{"compound": "adsorbed WOF4 on hydroxylated alpha-Al2O3(0001), 15.3 bridging OH/nm²", "system": "molecular adsorption, coverage 0.73 nm⁻²", "method": "r²SCAN+rVV10", "d_min(W_ads-O_surf) [Å]": 2.29, "shortest O-H···F hydrogen bond length, from surface H to acceptor F [Å]": 1.88, "maximum change in W–F bond length upon adsorption [Å]": 0.041, "maximum change in W–O bond length upon adsorption [Å]": 0.010}